{"formula": "Cd3SeTe2", "sg": "#164", "xc": "DFT (PBE)", "density of states within about 0.2 eV of the Fermi level [states/eV per atom]": 0.333}
{"formula": "V2SSe2", "sg": "#164", "case": "pressure: 1 GPa", "xc": "DFT-LDA", "remark": "doubtful", "density of states within about 0.2 eV of the Fermi level [states/eV per atom]": 1.019, "spin polarisation near the Fermi level [%]": 0.11}
{"formula": "PtRu9", "sg": "#187", "case": "pressure: 1.5 GPa", "xc": "SCAN", "density of states within about 0.2 eV of the Fermi level [states/eV per atom]": 0.810}
{"formula": "Co3FeY2B4", "sg": "#21", "xc": "vdW-DF", "density of states within about 0.2 eV of the Fermi level [states/eV per atom]": 0.443}